Within r2SCAN, Ir5PdY6 (space group Immm) is found to have a volume of 20.1 Å³/atom.
CaIr2Ga2 (space group I4/mmm) was studied in r2SCAN, where its resistivity times mean free path along worst axis equals 51.5 ×10⁻¹⁶ Ω m².